Mo3Li2S4 in P-1
functional: r²SCAN
K0: 60 GPa

BeZnGa2As2Te2 in P2, (10-2) surface
functional: r²SCAN
surface energy: 0.5 J m⁻²

FeB(410) surface in Pnma
functional: RPBE
DFT-RPBE adsorption energy E_ads of O: -0.33 eV

AlIn31CdCa15O64 in R3m
functional: HSE06
computed band gap Eg: 3.3 eV

ordered Hf0.75Zr0.25C in R-3m, Cu at infinite dilution
functional: r²SCAN
ΔH_sol(Cu): 2.13 eV
copper solution energy E_sol at saturation: 2.16 eV
relaxation volume of the Cu solute: 9.7 Å3
ΔH_sol(saturation) − ΔH_sol(elemental reference): 0.03 eV

AlTeI in Pnma, (010) surface
functional: r2SCAN+rVV10
ionization potential (IP): 6.2 eV

C14 Laves phase Tc2Zr
functional: r²SCAN
density ρ: 9.34 g/cm^3
energy relative to competing phases: -47 meV/atom
cohesive energy of the solid: 6.42 eV/atom
N(EF): 0.90 per eV per atom

Al2PdRu in Pmma
functional: r²SCAN
K0: 196 GPa

GaAsO4 in P21/c, (010) surface
functional: r2SCAN+rVV10
depth of the valence band maximum below the vacuum level in semilocal DFT: 8.32 eV
electron affinity (semilocal DFT): 5.00 eV

MgCa2Ba2Si2N6 in C2/c
functional: HSE06
computed Eg (direct): 3.48 eV
computed band gap with SOC: 3.25 eV

Mn2La2Ca2O9 in P321
functional: HSE06
computed band gap Eg: 4.1 eV

PtTi4O10 in I41/a
functional: r2SCAN+U
net spin moment: 0.0 μB/atom

Co7Ni in Fm-3m
functional: r²SCAN
E_f: 0.0 eV/atom

Be2PN3 in Cmc2_1
functional: r²SCAN
density ρ: 3.23 g/cm^3
energy relative to competing phases: -164 meV/atom
cohesive energy of the solid: 5.39 eV/atom

Ce7Y2Pt2Pa2O24 in Immm
functional: r²SCAN
V/N: 13 Å³/atom

In2Zn13Mg13Te14Se14(10-17) surface in R3
functional: r²SCAN
remark: may be polar
surface energy: 0.5 J m⁻²

Au12Ti(110) surface in Im-3
functional: RPBE
DFT-RPBE adsorption energy E_ads of O: 2.78 eV
E_ads of CO (RPBE): -0.67 eV
ΔE(*O) − ΔE(*CO) (GGA-RPBE): 3.45 eV

Pt7YK in R-3m
functional: r²SCAN
V/N: 18 Å³/atom

Cu12Sr5GeSi6Se24(11-1) surface in C2
functional: r²SCAN
remark: may be polar
surface energy: 0.4 J m⁻²

VBa2S4 in Pnma
functional: r²SCAN
remark: the magnetic order is undecided
net spin moment: 0.1 μB/atom

GaN in P4_2/mnm
functional: HSE06
net spin moment: 0.0 μB/atom

Ba3PdO4 in Pmmm
functional: r²SCAN
K0: 90 GPa

IrNaS2(10-11) surface in P-3m1
functional: r²SCAN
surface energy: 0.9 J m⁻²

Al6Zn3SiP4Se8 in P2
functional: r²SCAN
optical dielectric constant calculated with r2SCAN: 6.44

SnInScZnO6(01-12) surface in R3
functional: r²SCAN
surface energy: 1.4 J m⁻²

Ta2Zn4O9 in P-3c1
functional: HSE06
computed band gap Eg: 4.8 eV

ZnFe5B2(105) surface in I4/mcm
functional: r²SCAN
surface energy: 2.3 J m⁻²

IrCuGa2 in Cmme, (100) surface
functional: r²SCAN
vacuum work function: 4.6 eV

Ba3Nb2O9(11-1) surface in Cm
functional: r²SCAN
surface energy: 0.6 J m⁻²

Y30CsN30 in C2/m
functional: r2SCAN+rVV10
degree of elongation of the equilibrium particle shape: 1.07
particle flatness (Wulff model): 2.37
surface area fraction of the dominant form on the equilibrium crystal shape: 53 %
Wulff-averaged surface energy: 0.87 J m⁻²
E_form (5 nm NP): -1.798 eV/atom
Wulff crystal sphericity: 0.73

NbNiBa2O6 in P6_3mc
functional: r2SCAN+U
V/N: 13 Å³/atom

BaZnSi3P4 in P21/m
functional: vdW-DF-cx
density ρ: 3.28 g/cm^3
energy relative to competing phases: 67 meV/atom